Mg16Al13 (space group Cm) by r²SCAN -> mean Bader charge (Mg) 1.39 e, mean Bader charge (Al) -1.71 e
CaMg2SnCl8 (space group P2/m) by r²SCAN+rVV10 -> mean Bader charge (Ca) 1.60 e, mean Bader charge (Mg) 1.75 e, mean Bader charge (Sn) 1.36 e, mean Bader charge (Cl) -0.81 e
Rh5IrAl6 (space group Cmmm) by r²SCAN -> mean Bader charge (Rh) -2.01 e, mean Bader charge (Ir) -2.76 e, mean Bader charge (Al) 2.14 e
La4IrGe (space group P21/m) by r²SCAN -> mean Bader charge (La) 1.06 e, mean Bader charge (Ir) -2.33 e, mean Bader charge (Ge) -1.92 e
Bi2V3(PO4)6 (space group P1) by r²SCAN+U -> mean Bader charge (Bi) 2.13 e, mean Bader charge (V) 2.31 e, mean Bader charge (P) 3.89 e, mean Bader charge (O) -1.44 e
HgSn2Br6 (space group C2/m) by r²SCAN+rVV10 -> mean Bader charge (Hg) 0.77 e, mean Bader charge (Sn) 1.17 e, mean Bader charge (Br) -0.52 e
Np2H2BrCl3 (space group Pm) by r²SCAN+rVV10 -> mean Bader charge (Np) 1.94 e, mean Bader charge (H) -0.58 e, mean Bader charge (Br) -0.63 e, mean Bader charge (Cl) -0.70 e
Y4Ni10Ga21 (space group C2/m) by r²SCAN -> mean Bader charge (Y) 1.61 e, mean Bader charge (Ni) -0.65 e, mean Bader charge (Ga) 0.00 e
BaSn(PO4)2 (space group P-3) by r²SCAN -> mean Bader charge (Ba) 1.71 e, mean Bader charge (Sn) 2.75 e, mean Bader charge (P) 3.89 e, mean Bader charge (O) -1.53 e
Nd3AlC (space group Pm-3m) by r²SCAN -> mean Bader charge (Nd) 1.32 e, mean Bader charge (Al) -1.95 e, mean Bader charge (C) -2.03 e
CaAg3In2 (space group C2/m) by r²SCAN -> mean Bader charge (Ca) 1.41 e, mean Bader charge (Ag) -0.46 e, mean Bader charge (In) -0.01 e
PdPtZn2 (space group Fm-3m) by r²SCAN -> mean Bader charge (Pd) -0.33 e, mean Bader charge (Pt) -0.86 e, mean Bader charge (Zn) 0.59 e
Mg3Pd2PtZn3 (space group P-62m) by r²SCAN -> mean Bader charge (Mg) 1.57 e, mean Bader charge (Pd) -1.14 e, mean Bader charge (Pt) -2.11 e, mean Bader charge (Zn) -0.11 e
Sc5SiTe5 (space group C2/m) by r²SCAN+rVV10 -> mean Bader charge (Sc) 1.62 e, mean Bader charge (Si) -1.95 e, mean Bader charge (Te) -1.23 e
Ag3(PF6)Br2 (space group C2/m) by r²SCAN -> mean Bader charge (Ag) 0.61 e, mean Bader charge (P) 3.99 e, mean Bader charge (Br) -0.42 e, mean Bader charge (F) -0.83 e
C9H9BrCuN5 (space group P-1) by r²SCAN+rVV10 -> mean Bader charge (Cu) 0.70 e, mean Bader charge (C) 0.24 e, mean Bader charge (N) -0.61 e, mean Bader charge (H) 0.09 e, mean Bader charge (Br) -0.64 e